Calculated properties

Within PBEsol, NiCoFe<sub>8</sub>Mn<sub>4</sub> (space group C2) (remark: doubtful: it relaxed to a cell whose proportions differ from the given one's by over 8%) is found to have a magnetic moment of 0.03 Bohr magnetons per atom.
Within HSE06, a GaCuHfSc(110) slab (space group F-43m) (4.6 Å thick film) is found to have a magnetic moment of 0.26 Bohr magnetons per atom.
Within HSE06, GaCoMo<sub>4</sub>Se<sub>5</sub>S<sub>3</sub> (space group Cm) is found to have a magnetic moment of 0.14 Bohr magnetons per atom.
Within r2SCAN, Fe<sub>3</sub>Ge (space group Cmcm) is found to have a magnetic moment of 1.81 Bohr magnetons per atom. Experimentally, Fe3Ge (ε (hexagonal), P63/mmc) has a saturation moment per atom of 1.65 μB.
Co10Ni5Pt (space group Immm) was studied in N12, where its magnetic moment equals 1.21 Bohr magnetons per atom.
a Ni<sub>2</sub>PdPt(11-20) slab (space group R-3m) (4.0 Å thick film) was studied in r2SCAN, where its magnetic moment equals 0.67 Bohr magnetons per atom.
Within PBEsol, a Co<sub>3</sub>MnB<sub>2</sub>(110) slab (space group Fmm2) (7.2 Å thick film) is found to have a magnetic moment of 0.88 Bohr magnetons per atom.
Within PBEsol, the (110) surface of TiVFeCo (space group F-43m) (8.2 Å film) is found to have a magnetic moment of 0.12 Bohr magnetons per atom.
Within PBEsol, a diiron phosphide(100) slab (space group Pnma) (11.0 Å thick film) is found to have a magnetic moment of 0.90 Bohr magnetons per atom.
Within HSEsol, a Nb<sub>2</sub>Fe<sub>2</sub>O<sub>7</sub>(010) slab (space group C2/m) (8.1 Å thick film) is found to have a magnetic moment of 0.73 Bohr magnetons per atom.
Pt3Ni4 (space group Immm) was studied in OFR2, where its magnetic moment equals 0.58 Bohr magnetons per atom.
Within r2SCAN, a Ni<sub>5</sub>Co(11-20) slab (space group P-6m2) (3.7 Å thick film) is found to have a magnetic moment of 1.04 Bohr magnetons per atom.
Within HSE06, a ferrous niobate(010) slab (space group C2/m) (7.5 Å thick film) is found to have a magnetic moment of 0.44 Bohr magnetons per atom.
Within r2SCAN+rVV10, a Fe<sub>3</sub>Si<sub>4</sub>(010) slab (space group C2/m) (3.6 Å thick film) is found to have a magnetic moment of 1.11 Bohr magnetons per atom.
Within HSE06, the (110) surface of MnPd4 (space group I4/m) (4.3 Å film) (remark: not the ground state) is found to have a magnetic moment of 1.02 Bohr magnetons per atom.
The (100) surface of FeRhCo2 (space group I-4m2) (5.4 Å film) was studied in HSE06 (remark: doubtful: the cells may be in different spin or electronic states, so their differences needn't come from the stated change), where its magnetic moment equals 2.10 Bohr magnetons per atom.